First-principles data

According to DFT (r2SCAN), the point defect V_Zr (q = 0) (site 3 of 3) in Al1 Ru6 Zr5 (Immm) (24-site supercell) has a density of states within about 0.4 eV of the Fermi level of 0.544 states/eV per atom.
According to DFT (PBEsol), La2 O6 Sc1 Ti1(010) surface (P2₁/c) (5.7 Å thick layer) has an electron affinity of 2.32 eV.
According to DFT (PBEsol), the point defect Caᵢ (q = 0) in Ca5 H1 P3 (P6₃/mcm) (36-site supercell) (remark: doubtful: the moment doesn't fit the electron count, so bands are partly filled on this k-mesh) has a theoretical widest gap near the Fermi level of 0.239 eV and a theoretical gap between filled and empty levels of 0.000 eV.
According to hybrid DFT (HSE06), Ag5InF8 (I-4) has a theoretical widest gap near the Fermi level of 2.030 eV and a theoretical gap between filled and empty levels of 2.030 eV.
At the DFT (PBEsol) level, P substituting for C (next to 5 Hf and 1 Zr) in Hf3ZrC2N2 (P4mm) (1 in 8) shows a substitution energy of 1.46 eV.
According to r2SCAN+rVV10+SOC, the point defect Sn_Al in Al1 Cu2 Se4 Zn1 (I-42m) (1/4 substitution) has a substitution energy of 1.19 eV.
According to r2SCAN+D3(BJ), the (100) surface of Cs3AuGe4 (Pmmn) (17.8 Å film) (remark: doubtful: it includes the strain energy of another functional's geometry) has a surface energy of 0.38 J/m2.
According to rVV10, an isolated sheet of P1 Se4 Y1 (P-1) (2 layers thick) has an electron affinity of 4.85 eV.
At the HISS level, a sheet of TiS3 (Cmcm) (1 layer) shows a theoretical band gap of 1.47 eV. Experimentally, bulk TiS3 (P21/m) has a band gap of 1.3 eV.
At the DFT (LDA) level, Ni6 Rh1 W1(100) surface (I4/mmm) (5.5 Å thick layer) (remark: doubtful) shows a work function of 4.97 eV.
According to r2SCAN+rVV10, the (110) surface of Co3PtNi2 (C2/m) (9.7 Å film) has a work function of 4.59 eV.
According to SevenNet-l3i5 (machine-learned potential), As substituting for Ge in Sc2V2GeSi (P4mm) (1 in 4) has a substitution energy of -0.71 eV.
At the hybrid DFT (HSE06) level, the point defect Ge_In (next to 3 As and 1 Sb) in Al8 As5 In2 Sb5 (P1) (1/4 substitution) (remark: doubtful: the k-mesh, or the interpolation on it, may be too coarse) shows a theoretical widest gap near the Fermi level of 0.616 eV.
At the hybrid DFT (HSE06) level, the point defect In_Al (q = 0) in Al3 As6 Ga1 In2 (P31m) (36-site supercell) shows a theoretical widest gap near the Fermi level of 1.540 eV and a theoretical gap between filled and empty levels of 1.540 eV.
According to SOGGA, the point defect Si_Ge in As3 Ge3 La10 (P-62m) (1/6 substitution) (remark: doubtful: it includes the strain energy of another functional's geometry) has a substitution energy of 0.36 eV.
At the PET-MAD-S 1.6 (machine-learned potential) level, Ir1 Ti1 Zn2 (P2₁/m) shows a bulk modulus of 138 GPa.
According to r2SCAN+rVV10, Fe substituting for Mg in Mg2C3 (Pnnm) (1 in 16) has a theoretical widest gap near the Fermi level of 0.689 eV and a theoretical gap between filled and empty levels of 0.689 eV.
According to hybrid DFT (HSE06), C2 Fe3 Ho1 (P6/mmm) has a density of states within about 0.4 eV of the Fermi level of 0.480 states/eV per atom, a spin polarisation near the Fermi level of -61.20 % and a largest spin moment on one atom of 3.529 μB.
At the DFT (PBEsol) level, the point defect V_Si (q = 0) (site 4 of 4) in Ge1 Si7 (P2/c) (32-atom simulation cell, Si-rich chemical potentials) shows a formation energy of 3.49 eV.
At the HISS+SOC level, a slab cut parallel to the (110) plane of Ga1 Ni1 Ta1 (approx. thickness 12 Å, Sn instead of the outermost Ga) shows a theoretical band gap of 0.00 eV.
According to r2SCAN+rVV10, As1 Ca2 Cu2 Sb1(11-20) surface (P-6m2) (4.3 Å thick layer) has a theoretical smallest direct gap of 1.186 eV.
According to DFT (r2SCAN), Ga1 Ni2 Ti1(110) surface (P4/mmm) (8.5 Å thick layer) has a surface energy of 1.32 J/m2.
At the PET-OMAD-S (machine-learned potential) level, Ag1 Au1 Cu2 Pt3 (P1) shows an energy of mixing from Pt3Ag2Cu2 and Pt3Au2Cu2 in the C2/m structure of -2.796 meV/atom.
At the optB88-vdW level, the point defect Pb_Na (site 1 of 2) in I5 Na4 Tl1 (Immm) (1/12 substitution) shows a net spin moment of the cell of 1.003 μB and a largest spin moment on one atom of 0.258 μB.
According to optB88-vdW, the point defect Ti_Al (q = 0) (site 2 of 2) in Al4 Ta1 Ti3 (C2/m) (32 atoms per supercell, pure elements as reference) (remark: doubtful: it includes the strain energy of another functional's geometry) has a formation energy of 0.76 eV.
At the rVV10 level, C substituting for S (4-fold site) in Bi2OS2 (P4/nmm) (25% C) shows a lattice constant a of 3.961 Å, a lattice constant c of 13.92 Å and a change in volume per atom of -4.175 %.
According to r2SCAN+D3(BJ), SrNbIr (P4/nmm) has a volume of 24.9 Å³/atom.
According to DFT (PBEsol), Ag1 Ga1 O8 S2 (C2/m) has a formation energy of -1.39 eV/atom.
According to HSEsol, Mg1 Mn1 Si1(100) surface (P4/nmm) (7.6 Å thick layer) (remark: doubtful) has a work function of 4.09 eV.
At the DFT (PBEsol) level, the point defect V_Zr (q = 0) (site 3 of 4) in Hf3 N8 Ti1 Zr4 (Cm) (48 atoms per supercell, pure elements as reference) shows a formation energy of 3.26 eV.
According to DFT (LDA), Sc2NbSi2 (P4/mbm) has a density of states within about 0.4 eV of the Fermi level of 0.846 states/eV per atom.
At the r2SCAN+rVV10 level, the point defect V_Sn (q = 0) (site 1 of 3) in In2 S7 Sn3 (P2₁/m) (48 atoms per supercell, pure elements as reference) (remark: doubtful: it includes the strain energy of another functional's geometry) shows a formation energy of 1.47 eV.